DFT results

[r2SCAN+rVV10] Cs2As6Te in P1: atomic volume = 38.4 Å3/atom
[r2SCAN+rVV10] ordered SbTe₀.₅Se₁.₅ in P1, triclinic: atomic volume = 31.7 Å3/atom
[r2SCAN] Mn₃SnSb₂ in P6₃/mmc, hexagonal: atomic volume = 21.4 Å3/atom
[r2SCAN] Pt4Sn3Ge in P63/mmc: atomic volume = 19.6 Å3/atom